First-principles data

Calculations on ScBiMn₂O₆ (R3) (uniaxial strain ε = +2.4% along [0001]) with DFT (PBEsol) yield a mean atomic volume of 11.5 A^3/atom.

Calculations on Cu₂Al₂Se₃Te (C2) (uniaxial strain ε = +0.8% along [100]) with PET-OMAD-S (machine-learned potential) yield a mean atomic volume of 22.7 A^3/atom.

Calculations on MgZnTe₂ (R3m) with DFT (PBEsol) yield a mean atomic volume of 30.6 A^3/atom.

With DFT (PBE), we obtain for cubic Li₃Bi a polycrystalline shear modulus in the Voigt-Reuss-Hill approximation of 21.49 GPa, a Young's modulus (Voigt–Reuss–Hill average) of 51.53 GPa, an elastic tensor component C11 of 39.01 GPa, an elastic tensor component C12 of 23.25 GPa and an elastic tensor component C44 of 40.93 GPa.

Calculations on Mo6SnS8 (R-3) (-0.8% uniaxial strain along [0001]) with DFT (PBEsol) (remark: doubtful) yield an electronic density of states near the Fermi level (within about 0.4 eV) of 0.476 states/eV per atom.

Calculations on Sn₂SSe (R3̄m) with DFT (PBEsol) yield a mean atomic volume of 25.0 A^3/atom.

With HSE06 hybrid DFT, we obtain for YTaO₄ (P4̄m2) a theoretical Eg of 3.91 eV. Measurements on YTaO4 (phase not stated) find an optical gap of 5.2 eV (luminescence excitation spectrum).

Calculations on Th₂SbO₂I (P4mm) (fixed Th₂AsO₂I cell) with MACE-MPA-0 (machine-learned potential) yield a bulk modulus of 119 GPa.

Calculations on TiSi₂O₆ (C222) (fixed Si₂GeO₆ cell) with r2SCAN meta-GGA yield an average nearest-neighbor distance of 1.613 Å and an average distance from the Ti site to its 4 nearest neighbors of 1.778 Å.

With BLYP, we obtain for NiAl₇ (P6̄m2) (+1.5% equibiaxial strain in (0001)) an electronic density of states near the Fermi level (within about 0.2 eV) of 0.410 states/eV per atom, a strain energy per atom of 2.010 meV atom⁻¹ and an average in-plane normal stress (+ tensile, − compressive) of 1.325 GPa.

With vdW-DF, we obtain for TiSnS₂Se₂ (C2/m) (+3% uniaxial deformation along [010], cell otherwise fixed) an electronic density of states near the Fermi level (within about 0.2 eV) of 0.305 states/eV per atom, a strain energy per atom of 6.222 meV atom⁻¹ and a tension-positive uniaxial stress of 2.502 GPa.

Calculations on ZrWSi₄ (F222) with PET-OMat-S (machine-learned potential) yield a mean atomic volume of 15.0 A^3/atom.